Crystal; Space group; Theory; Surface energy [J/m2]
Co2 In1 Ti1(11-21); P6_3/mmc, hexagonal; r2SCAN; 1.90